OH-terminated α-cristobalite SiO2(101) with 4.9 OH nm⁻² as single silanols, reaction O-SiH(NMe2)2* + NH2 → O-Si(NMe2)2* + NH3 (hydrogen abstraction by a radical; following O-H* + SiH(NMe2)3 → O-SiH(NMe2)2* + HNMe2; the grafted Si is bonded to one O of the surface), lateral cell size 1.63 nm² by r²SCAN+rVV10 -> ZPE correction to the activation energy relative to the adsorbed state -0.02 eV, change in zero-point energy from the separated reactants to the transition state 0.07 eV, zero-point contribution to the reaction energy, with reactants and products each at infinite separation 0.16 eV
InGaZnO4 in the amorphous phase, O atom (bonded to 2 In, 1 Ga and 1 Zn; 2.83 Å from the defect) at interstitial H (charge -1; as H on metal; nearest metals In at 1.9 Å, In at 1.9 Å, Ga at 2.8 Å, Ga at 2.8 Å and Zn at 3.2 Å) by HSE06 on r²SCAN geometries (remark: such values missed their lab check; a learned potential made the glass; usually not the lowest form at this charge; includes a lasting rearrangement of the glass) -> ¹⁷O quadrupole coupling constant (C_Q) 3.57 MHz